DFT results

Compound  Case  Functional  Remark  Core-level Ga 2p binding-energy shift (relative to its element's mean in the defect-free film) [eV]
melt-quenched amorphous InGaZnO4 (quench rate 3 K/ps)  Ga atom (neighbours O at 1.90, 1.91, 1.94, 1.97 and 1.99 Å; nearest metal Ga at 2.81 Å), non-defective cell, melt-quench realization 8  HSE06 ΔSCF on r2SCAN geometries  not checked against measurements; a learned potential made the glass  -0.13